DFT results

4H-carborundum (10-10) surface [P6_3mc, #186], hydrogen-terminated film, 5.4 Å thick by DFT (PBE) => ionisation energy 5.10 eV
phenacite-type trigermanium tetranitride (0001) surface, 7.8 Å thick film by revTPSS => ionisation energy 5.97 eV
ordered Rb0.5Li0.5F (001) surface [C2/c, #15], 11.6 Å thick film by DFT (PBE) => ionisation energy 6.03 eV
CdSnPSb [R3m], (11-20) surface, 8.7 Å film by DFT (PBE) => ionisation energy 4.87 eV
ordered In0.5Ga0.5O, two-dimensional structure by PBEsol+D3(BJ) (remark: doubtful) => ionisation energy 7.36 eV
InAl2PAs2 (100) surface [Imm2, #44], 8.2 Å thick film by PBE+D3(BJ) => ionisation energy 5.37 eV
α-vanadia, two-dimensional structure, number of layers: 2 by PBE+D3(BJ) => ionisation energy 8.81 eV
wurtzite GaN [P63mc], (10-10) surface, 8.3 Å film by HSE06@PBE => ionisation energy 6.54 eV [lab value: GaN (P63mc): ionisation energy 7.5 eV (p-type; sum of electron affinity and band gap)]
ordered ZnS0.5Se0.5 (10-10) surface [P6_3mc, #186], 6.7 Å thick film by DFT-LDA => ionisation energy 5.67 eV
zinc-blende AlP [F-43m], (110) surface, 5.8 Å film by hybrid DFT (HSE06) => ionisation energy 6.07 eV
YScN2 (110) surface [P4/mmm, #123], 21.3 Å thick film by DFT (PBE) => ionisation energy 3.22 eV
BiSbS3 [R3m, #160], two-dimensional structure, number of layers: 2 by HSE06@PBE (remark: doubtful) => ionisation energy 6.08 eV
Zn3S2Se [P3m1], (11-20) surface, 5.8 Å film by DFT (PBEsol) => ionisation energy 5.88 eV
MgSiAs2 [P3m1], (11-20) surface, 8.0 Å film by PBEsol+D3(BJ) => ionisation energy 4.92 eV
InGaSe2, sheet by DFT (PBE) (remark: doubtful) => ionisation energy 5.98 eV
ordered InI0.5Cl0.5, two-dimensional structure by DFT (PBE) => ionisation energy 4.81 eV
Sn2SO, sheet by hybrid DFT (HSE06) (remark: doubtful) => ionisation energy 5.55 eV
thortveitite-type cadmium diarsenate (110) surface, 11.1 Å thick film by PBE+D3 => ionisation energy 7.23 eV
ordered Mg0.6Zn0.4O (100) surface [C2/m, #12], 4.4 Å thick film by DFT (PBE) => ionisation energy 4.35 eV
hexagonal yttrium oxide sulfide (11-20) surface, 7.5 Å thick film by DFT-LDA => ionisation energy 4.80 eV
ZnSiO3 [C2/m], (001) surface, 11.0 Å film by DFT (PBEsol) => ionisation energy 7.65 eV
MgZnO2 [R3m], (11-20) surface, 4.9 Å film by DFT (PBE) => ionisation energy 5.48 eV
ordered AlSe0.5S0.5 (100) surface [Pmn2_1, #31], 9.4 Å thick film by HSE06@PBE => ionisation energy 5.62 eV
Cd5S2SeTe2 (11-20) surface [R3m, #160], 4.3 Å thick film by DFT (PBEsol) => ionisation energy 5.63 eV
WSeTe [P6_3mc, #186], two-dimensional structure, 1 ML by DFT (PBE) (remark: doubtful) => ionisation energy 4.52 eV
Pb2Si3C5 (100) surface [C2, #5], 15.0 Å thick film by DFT-LDA => ionisation energy 4.36 eV
NaSnN (11-20) surface [P6_3mc, #186], 8.3 Å thick film by hybrid DFT (HSE06) => ionisation energy 3.84 eV
CdI2-type platinic oxide, two-dimensional structure, number of layers: 2 by DFT (PBEsol) => ionisation energy 6.92 eV
Sb4SSe2Te3 [Cm, #8], two-dimensional structure, number of layers: 2 by HSE06@PBE (remark: doubtful) => ionisation energy 4.69 eV
In2GaSe3, sheet by DFT (PBEsol) => ionisation energy 5.70 eV
InAlAsSb (11-20) surface [P3m1, #156], 8.5 Å thick film by DFT (PBEsol) => ionisation energy 4.96 eV
rutile-type silicon(IV) oxide (001) surface, 5.4 Å thick film by DFT (PBE) => ionisation energy 7.86 eV [lab value: SiO2 (amorphous): ionisation energy 9.4 eV]